{"compound": "Hf2CN", "space_group": "#164", "method": "DFT (r2SCAN)", "a [angstrom]": 3.178, "lattice constant c [angstrom]": 5.492}
{"compound": "YSc2In2N5", "space_group": "#12", "system": "neutral nitrogen-site vacancy (next to 3 In, 1 Sc and 2 Y), 30 atoms/cell", "method": "DFT (PBE)", "remark": "doubtful", "total spin magnetic moment of the cell [μ_B]": 0.374, "maximum atom-resolved spin moment [μ_B]": 0.067}